Simulation summary

[revM06] La3YSc2O9 (lanthanum yttrium scandium oxide) in Cm, #8: calculated widest gap near the Fermi level = 6.814 eV, calculated gap between filled and empty levels = 6.814 eV
[DFT (r2SCAN)] ordered GaP0.5Sb0.5 in P1, #1, point defect Ga_Sb^{0} (site 1 of 2), 32-atom cell: calculated widest gap near the Fermi level = 0.334 eV, calculated gap between filled and empty levels = 0.000 eV